Task: estimate the r²SCAN result for the (20-1) surface plane of Y2FeSi2 (C2/m, #12).
Answer: surface energy per unit area 1.0 J/m^2

Q: What does Boltzmann equation in r2SCAN give for brownmillerite-type Ca2Al2O5?
A: The wave-like tunneling fraction of the lattice thermal conductivity at room temperature from the Boltzmann transport equation with r2SCAN is 16.16 %, the r2SCAN Boltzmann-transport lattice thermal conductivity anisotropy (highest/lowest direction) at room temperature is 1.33, the lattice contribution to the thermal conductivity along the least conducting axis at room temperature, calculated by solving the BTE with the r²SCAN functional is 4.70 W/(m·K), the mean relative phonon linewidth at room temperature (BTE, r2SCAN) is 3.49 % and the r2SCAN direction-averaged lattice thermal conductivity κL at room temperature is 5.46 W/(m·K).

Q: What does r²SCAN give for Heusler Rh2MnGe (Fm-3m)?
A: The width of the spectral range with hyperbolic behavior is 0.00 eV, the CIELAB chroma C*ab is 3, the CIELAB lightness is 73, the redness (a*) is 0.00, the colour coordinate b* is 3 and the smallest eigenvalue of the plasma frequency tensor is 4.72 eV.

Q: What does the Bethe-Salpeter equation (on r2SCAN's bands) give for inverse spinel Mg2SnO4 (Imma, #74)?
A: The S1 exciton binding energy (BSE) is 0.439 eV, the lowest bright exciton oscillator strength for optimally polarised light is 1.4 per nm³, the total oscillator strength of the lowest bright exciton is 0.46 per nm³, the energy difference ΔE between the first non-dark singlet state and the lowest singlet state is 65 meV and the splitting between the lowest singlet and the lowest bright exciton is 65 meV.

Q: What does r2SCAN with independent particles and HSE06's gap, at long wavelengths give for kesterite-type Ag2ZnGeS4?
A: The long-wavelength birefringence in the independent-particle approximation is 0.041 and the long-wavelength refractive index (IPA) is 2.45.

Q: What does r2SCANh give for ordered Mg0.25Hg0.25Zn0.5S (I-4, #82)?
A: The V/N is 22 Å³ per atom.

Task: estimate the Boltzmann equation in r2SCAN+U, with Cr's mass set to 69.7 result for spinel CoCr2O4 (temperature: 300, mass of: Cr, mass: 69.7) (remark: without scattering by spins).
Answer: directionally averaged κL at room temperature from the r2SCAN+U phonon BTE with one element's mass altered 53.45 W/(m·K), phonon thermal conductivity κph in the best heat-conducting direction at room temperature with the mass of one atomic species altered (Boltzmann transport, r2SCAN with a Hubbard U correction) 53.45 W/(m·K), smallest principal value of the lattice thermal conductivity tensor at room temperature from the Boltzmann transport equation with r²SCAN+U and a modified mass for one element 53.45 W/(m·K), max/min anisotropy of κ_lat at room temperature from the r2SCAN+U phonon BTE with mass substitution on one element 1.00, average isotopically pure lattice thermal conductivity at room temperature (BTE, r2SCAN+U, atomic mass of one element modified) 54.00 W/(m·K) and r²SCAN+U phonon BTE thermal conductivity in the a direction at room temperature with a modified mass for one atomic species 53.45 W/(m·K)

Task: estimate the r²SCAN result for the (10-10) surface of Bi6MoO12 (R-3).
Answer: surface energy per unit area 0.3 J/m^2